Computed values

We ran a mean-field microkinetic model on optB88-vdW//rev-vdW-DF2 (worse than guessing on published processes) on thermal ALD of Ru on Ru(0001) from Ru(CH2CHCHCH2)(CO)3, then H2O (doses: 10 Pa for 2 s then 100 Pa for 10 s, with 5 s purges) (remark: this model missed its lab check; the precursor already loosens a ligand as it lands; the model has no sink for the precursor's carbon, so any that stays limits growth; self-limited growth) and found that its net Ru gain per ALD cycle at a substrate temperature of 400 °C is 4.1 atoms/nm².
We ran RPBE on rescaled r2SCAN geometries on N trapped at a vacancy of Ru in Ru2Al3 in I4/mmm (N next to 5 Al, including the vacancy's formation, N taken from N2 gas, removed Ru referred to the pure element) (remark: not checked against measurements) and found that its E_sol (no ZPE) is 2.11 eV and its dissolution energy with r2SCAN zero-point correction is 2.14 eV.
We ran r2SCAN+rVV10//rev-vdW-DF2 on HCOOH(ads) → HCOO(ads) + H(ads) on the Mo(110) surface (remark: not checked against measurements) and found that its reaction energy with each species adsorbed separately is -1.24 eV.
We ran r²SCAN on Os on Si's site in beta-Si3N4 in P63/m (net spin 0 μB at charge 0 and 1 μB at charge -1) (remark: this method missed its lab check) and found that its acceptor level (0/1-) above Ev is 2.90 eV and its acceptor level (0/1-) below Ec is 2.09 eV.
We ran HSE06 on the Ge_Zr defect in monoclinic zirconia (charge +1, spin 1/2, about C1 symmetry, nucleus: O with 3 Zr at 2.06 to 2.15 Å, 2.62 Å from the atom with the most spin) and found that its smallest-magnitude principal value of the ¹⁷O hyperfine tensor is 1.17 MHz, its ¹⁷O principal hyperfine coupling constant (middle by magnitude) is 1.44 MHz, its principal component of A(¹⁷O) with the largest absolute value is -35.7 MHz and its core-polarisation term of the isotropic ¹⁷O HFCC is 10.4 MHz.
When the Y_Si defect in low quartz (silica) (charge +1, spin 1, about C1 symmetry, nucleus: O with 1 Si at 1.66 Å, with the most spin) is calculated with DD-PBE0 on HSE06 geometries (remark: a lower, rearranged state exists), the isotropic ¹⁷O hyperfine constant A_iso is -31.0 MHz, the ¹⁷O dipolar hyperfine coupling T (A∥ = a_iso + 2T) is -68.2 MHz, the ¹⁷O nuclear quadrupole coupling e²Qq/h is -15.6 MHz and the N↑ − N↓ in the atom's Voronoi cell is 0.952 electrons.
When an O atom (bonded to 4 In; 2.72 Å from the defect) at an O vacancy (charge 0; the missing O was bonded to 4 In; nearest metals In at 1.6 Å, In at 1.8 Å, In at 2.4 Å, In at 2.5 Å and In at 3.7 Å) in a-In2O3 is calculated with HSE06 on r2SCAN geometries (remark: such values missed their lab check; a learned potential made the glass), the ¹⁷O QCC (C_Q) is -4.35 MHz.
When the elementary step TiF4* + AlI3* → AlFI3* + TiF3* on Al-terminated Al3Ti(110) is calculated with rev-vdW-DF2 (remark: this method missed its lab check; only an estimate, as no saddle converged; further bonds break past the saddle), the Ea relative to separately adsorbed reactants is 2.41 eV.
When Ta-site B in amorphous Ta2N (site average) is calculated with PBEsol on r2SCAN geometries (remark: not checked against measurements; a learned potential made the glass; some hops don't start from their lowest state; sites were chosen for an easy hop of the host's atom), the barrier to jump into a neighbouring Ta vacancy is 0.37 eV.
When an O atom (bonded to 2 Si and Ni of the surface) of reacted O3 (split into O (on Si) and 2 × O (on Ni and Si)) on clean NiSi(010) (Pnma setting, b the shortest axis) (coverage 0.89 × 10¹⁴ cm⁻²) is calculated with RPBE ΔSCF on r2SCAN+rVV10 geometries (remark: not checked against measurements; the thin slab distorts; the surface is metastable, as it has a lower form; other products may be lower), the core-level O 1s binding-energy shift (relative to O bonded to 2 O in gaseous O3, after adding the adsorbate-free surface's work function) is -11.47 eV.
When the reaction O-H* + Hf(NMe2)4 → O-Hf(NMe2)3* + HNMe2 (Hf(NMe2)4 = tetrakis(dimethylamido)hafnium) at a full inhibitor layer of ethanethiol (bound by EtSH + OH* → C2H5S* + H2O; 3.3 per nm²), less one molecule per cell, on amorphous HfO2 with 6.7×10¹⁴ OH/cm² (cell footprint 1.19 nm², gas pressure set to 10 Pa) is calculated with transition-state theory on ωB97M-V//r2SCAN+rVV10 (remark: not checked against measurements; an unconfirmed saddle; one patch of a glass that a learned potential made; with estimated vibrations), the log10 of the forward rate constant from the adsorbed state (s⁻¹) at 250 °C is 10.5, the log10 kr (reverse reaction, kr in s⁻¹) at 250 °C is 10.2 and the log10 of the reactive sticking coefficient at 250 °C is 0.0.
When the gas-phase reaction Mo(OiPr)5 → MoH(OiPr)4 + Me2CO is calculated with transition-state theory on ωB97M-V//PBE0-D3(BJ) (remark: not checked against measurements; the saddle lies below the separated products), the log10 of the first-order rate coefficient at the high-pressure limit, in s⁻¹, at 200 °C is -3.6, the log10 of the first-order rate coefficient at the high-pressure limit, in s⁻¹, at 300 °C is -0.7 and the log10 of the first-order rate coefficient at the high-pressure limit, in s⁻¹, at 400 °C is 1.4.
When the Cu_i defect in tetragonal perovskite barium titanate is calculated with HSE06 (remark: the perfect host is probably unstable at 0 K), the nearest-neighbour Cu–O distance, charge state +3 is 1.81 Å, the nearest-neighbour Cu–O distance, charge state +2 is 1.92 Å and the nearest-neighbour Cu–O distance, charge state +1 is 2.03 Å.
When SiH2Cl2 + SiH4 → SiH3SiH2Cl + HCl (silylation, gas phase) is calculated with PW6B95-D3(BJ)//ωB97X-D3(BJ) (remark: not checked against measurements), the ΔH of reaction at 298 K is 95.4 kJ/mol.
When gaseous Nb(SiMe3)Cl4 is calculated with PBE0-D3(BJ), the central-atom-to-ligand Nb-Si distance is 2.685 Å, the minimum Nb-Cl distance from the central atom to a ligand is 2.266 Å, the maximum Nb-Cl distance between the central atom and its ligands is 2.308 Å, the q_IAO of the central Nb is 1.08 e and the central-atom Nb charge from Bader charge analysis is 1.93 e.
We ran r²SCAN on N on O's site in amorphous InGaZnO4 (at an O site originally bonded to Ga at 1.82 Å, Zn at 2.01 Å, In at 2.11 Å) (remark: a learned potential made the glass; not checked against measurements, and a related check on crystals missed; one site in one model) and found that its O vacancy filling energy relative to ½N2 (q = 0 empty, q = -1 filled, EF at the CBM, negative if exothermic) is -0.06 eV and its O vacancy filling energy relative to ½N2 (q = +2 empty, q = -1 filled, EF at the CBM, negative if exothermic) is -0.25 eV.
We ran DD-r2SCAN on the Pt_i defect in 4H-silicon carbide in P6_3mc (total spin moment of 0 μB in the 0 charge state and 1 μB in the -1 charge state) (remark: such values missed their lab check) and found that its Franck-Condon photoionization energy for electron release from charge -1 is 1.38 eV and its vertical emission energy for radiative hole capture at charge state -1 is 2.12 eV.
We ran HSE06-D3(BJ)//r2SCAN+rVV10 on the reaction PH* → P* + H* (decomposition of an adsorbed fragment; the group's H moves to a surface Ge atom that is bonded to its site) bridging neighbouring atoms of two dimers in one row (Si and Si) on otherwise clean 2×1 surface of fully strained Si0.5Ge0.5(001) on Si, in-plane strain −2.0% (periodic surface cell, 2.36 nm²) (remark: not checked against measurements; one random arrangement of the alloy; the reference surface relaxed to a lower form) and found that its ΔrE is 0.48 eV and its reaction energy to the product at the most stable site found is -0.25 eV.
When thermal ALD of Rh on Rh(111) from RhH(PF3)4, then O2, then H2 (doses: 10 Pa for 2 s then 100 Pa for 10 s then 100 Pa for 10 s, with 5 s purges) is calculated with a mean-field microkinetic model on r2SCAN+rVV10//rev-vdW-DF2 (worse than guessing on published processes) (remark: this model missed its lab check; the slab's lower magnetic state isn't used; no growth of Rh; that may be false, as this functional puts deposition too far uphill; the precursor alone deposits more if its residues can form a compound; a gap in growth may be false, as a full layer can jam in the model), the net Rh gain per ALD cycle at a substrate temperature of 400 °C is 0.12 atoms/nm².
When LiAg2Al in Fm-3m ((111) surface orientation, [10-1] transport direction, no grain boundaries, purely diffuse surface scattering) is calculated with r2SCAN + a Boltzmann size-effect model (remark: not checked against measurements; its bulk resistivity comes from a calculation that missed its lab check), the resistivity of a 5 nm wide square wire at 295 K is 23.3 micro-ohm cm, the resistivity of a 10 nm wide square wire at 295 K is 13.9 micro-ohm cm and the resistivity of a 20 nm wide square wire at 295 K is 9.17 micro-ohm cm.
We ran HSE06-D3(BJ)//r2SCAN+rVV10 on the etch step (*Si)(*SiF)2SiF + F(g) → (*SiF)2SiF2 + *Si• (F• breaking the Si-Si back bond) on Si(110), with one F on each top Si atom (1.25 nm² cell) (remark: not checked against measurements) and found that its energy of the product relative to the separated reactants is -3.32 eV.
We ran optB88-vdW//r2SCAN+rVV10 on the reaction Hf(OiPr)4 → C12H27HfO4* + H* (by C-H scission, with the H going to the surface's N; Hf(OiPr)4 = tetraisopropoxohafnium) on bare TiN(100) (1.78 nm² cell) (remark: r2SCAN+rVV10 missed its lab check on barriers) and found that its activation barrier from the adsorbed state is 1.36 eV and its transition-state energy relative to the separated reactants is -2.48 eV.
We ran r²SCAN on an In atom (bonded to 5 O; to 6 O without the defect; 3.83 Å from the defect) at interstitial H (charge -1; as H on metal; nearest metals Ga at 1.6 Å, In at 1.9 Å, Ga at 2.7 Å, Zn at 3.1 Å and Ga at 3.2 Å) in amorphous In-Ga-Zn-O (In:Ga:Zn = 2:2:1) (remark: not checked against measurements; a learned potential made the glass; usually not the lowest form at this charge; without the cell's charged background, about 0.2 eV higher per unit of positive charge; with the core hole its sign may differ) and found that its initial-state In 1s core-level binding energy shift relative to the In average in the defect-free film is 0.42 eV and its change in the atom's initial-state In 1s binding energy on introducing the defect is 0.17 eV.
When Ru on In's site in In3AlAs4 in P-43m (an ordered alloy) is calculated with DD-RSH-CAM (remark: a lower state may be missing), the emission FWHM at room temperature for hole capture in charge state 0 is 0.28 eV.